GaAlP$_{2}$ (Pmn2$_{1}$, #31), +3% biaxial strain in the (001) plane
functional: GGA-PBEsol
longest distance from Al to its first shell of neighbours: 2.393 Å
strain normal to the (001) plane: -3.001 %

BaCaHf$_{2}$O$_{6}$ (Pmm2, #25)
functional: GGA-PBE
remark: doubtful
hole mass (harmonic mean over directions): 1.629 m_e

As$_{4}$N$_{3}$F$_{3}$ (C2/m, #12)
functional: GGA-PBE
formation energy: -0.4 eV per atom

HfZrV$_{2}$Si$_{2}$Ge$_{2}$ (Pmm2, #25), -2.25% uniaxial strain along [001]
functional: GGA-PBEsol
lattice constant a: 3.956 Å
lattice constant b: 13.72 Å
lattice constant c: 4.648 Å
density: 7.542 g/cm³
mean distance to the nearest neighbour: 2.633 Å
shortest distance from Zr to its first shell of neighbours: 2.696 Å